Q: What does rev-vdW-DF2 give for the reaction cyclo[C(CH3)(NCH3)N(CH3)SiH]* → SiHN(C(CH3)(NCH3))(CH3)* on Ni/Si-terminated NiSi(010) (axes b < a < c) (remark: not checked against measurements)?
A: The reaction energy with each species adsorbed separately is -0.63 eV.

Q: What does one-shot HSE06 on r2SCAN+rVV10 orbitals and geometries give for a free-standing (112) slab of tetragonal (P42/nmc) HfO2 with 8 cation layers (indexed with a = 3.6 Å, b = 3.6 Å, c = 5.2 Å, coverage of 2 H2O per 36 Å² on each surface) (remark: not checked against measurements; the bare film is only metastable; it may have no barrier to the lower form; sensitive to the arrangement of H; only metastable)?
A: The change in ionization potential relative to the bare film (from the bulk VBM, averaged over both surfaces) is 0.69 eV.

Q: What does HSE06 ΔSCF give for a Hf atom (bonded to 6 O at 2.04 to 2.17 Å; 2.1 Å from the defect's centre; 1.6 Å into the monoclinic HfO2 from the interface) at an O vacancy (charge +2; 0.7 Å into the monoclinic HfO2 from the interface) in a stack of (001)-oriented monoclinic HfO2 on amorphous SiO2 (remark: atoms' shifts narrowly missed their lab check; one small model of the interface; the frozen core made Hf's shifts 21% too large in test molecules)?
A: The defect-induced shift in the Hf 4f binding energy of the same atom is 1.25 eV.

Q: What does HSE06 (relaxed in HSE06) give for interstitial H in amorphous In2O3 (in cells of 150 atoms) (EF at the CBM, referenced to ½H2) (remark: a learned potential made the glass; not checked against measurements)?
A: The standard deviation across samples of the minimum formation energy over all sites, charge +1 is 0.11 eV and the s.d. across samples of the lowest-energy-site defect formation energy (charge state -1, hydride-only data for charge state -1) is 0.23 eV.

Task: estimate the r2SCAN ΔSCF on HSE06 geometries result for an O atom (bonded to 1 H at 0.96 Å, 2 Hf at 2.21 to 2.37 Å and 1 Zr at 2.29 Å; bonded to the added H; 4.5 Å into the orthorhombic Hf0.5Zr0.5O2 from the interface) at interstitial H (charge +1; 3.9 Å into the orthorhombic Hf0.5Zr0.5O2 from the interface) in a stack of amorphous SiO2 with an orthorhombic Hf0.5Zr0.5O2(100) overlayer (remark: atoms' shifts narrowly missed their lab check; one small model of the interface; the alloy is an ordered stand-in).
Answer: O 1s binding-energy shift relative to the defect-free orthorhombic Hf0.5Zr0.5O2 mean line 2.35 eV

Task: estimate the r2SCAN ΔSCF on r2SCAN+rVV10 geometries result for a surface Ge atom (bonded to 3 Ge, and to C of the adsorbate; 1.5 Å below the adsorbate-free surface's top heavy atom) beside reacted ZnEt2 (split into C2H6OZn (with OH from the slab, on O) and C2H5 (on Ge)) on Ge(100)-(2×1), with one OH and one H on each dimer, and every OH on the same side of the row (coverage 0.78 per nm²) (remark: its lab check passed, but had no case like this; a 3p hole stands in for the 3d one; other products may be lower).
Answer: EB(Ge 3d5/2) (adsorbate-free surface E_vac = 0, calibrated to one experimental line) 33.92 eV, ΔEB(Ge 3d5/2) relative to the substrate line 0.08 eV, Ge 3d5/2 XPS shift due to initial-state effects, measured from the substrate's own peak -0.09 eV and final-state term of ΔEB(Ge 3d5/2) relative to the substrate peak 0.17 eV

Q: What does PBEsol on r2SCAN geometries give for Rh at an interstitial site (Rh_i) in NTa in P-6m2, no. 187 (remark: not checked against measurements)?
A: The solution energy of Rh relative to bulk Rh is 10.95 eV.

Task: estimate the rev-vdW-DF2//r2SCAN+rVV10 result for the ligand transfer F* + Sn(acac)2 → acac* + SnF(acac), which hands acac to a top Sn atom (originally bonded to 6 F) on SnF4 surface with (001) orientation (1.65 nm^2 surface supercell) (remark: not checked against measurements).
Answer: ΔE_rxn (separated reactants → separated products) -0.81 eV, reaction energy from the separated reactants to the adsorbed products, before desorption -1.55 eV and desorption energy of the volatile product 0.74 eV

Task: estimate the HISS result for interstitial oxygen near the 4H-SiC(11-20)/SiO2 interface (on the a-SiO2 side, 0.6 Å from interface 1, bonds to Si: 2 at charge +2, 2 at charge -2) (remark: one site in one model; a metastable level in HSE06; its rebonding leaves an atom further out short of a bond; not converged with the cell's size; its depth differs with its charge; the same calculation in HSE06 missed its lab check).
Answer: thermodynamic transition level ε(-1/-2) relative to the 4H-SiC valence band maximum 2.55 eV

Task: estimate the r2SCAN+rVV10//rev-vdW-DF2 result for the reaction H2* → 2 H* on Al/Ni-terminated NiAl(110) precovered with 7.5 I per nm² (cell cross-section 0.94 nm^2) (remark: the same calculation in rev-vdW-DF2 missed its lab check on clean surfaces' barriers; getting through the layer probably has a higher barrier).
Answer: forward barrier Ea,fwd, referenced to the adsorbed reactant 0.47 eV, ETS − E(separately adsorbed products) 0.63 eV, saddle-point energy with respect to the gaseous reactant 0.42 eV and difference in gas-referenced transition-state energy between the covered and clean surfaces (covered − clean) 0.45 eV

Task: estimate the PBEsol result for InPd2 in Pnma, no. 62 (remark: not checked against measurements).
Answer: SF, summed over both spins 23.8 Å⁻², average Fermi velocity 6.71 ×10⁵ m/s and N(EF) 0.438 states/(eV atom)

Task: estimate the r2SCAN result for an In atom (bonded to 5 O; to 6 O without the defect; 3.64 Å from the defect) at two interstitial H from a split H2 (charge 0; as one H on metal and a hydroxyl; the metals nearest to either H are In at 1.8 Å, In at 2.6 Å, In at 2.6 Å, In at 2.6 Å and In at 2.7 Å) in amorphous indium gallium zinc oxide with an atomic ratio of In:Ga:Zn = 4:1:1 (remark: such values missed their lab check, which had only other elements; a learned potential made the glass).
Answer: ¹¹⁵In NMR quadrupolar coupling parameter C_Q -132 MHz and EFG asymmetry parameter η 0.54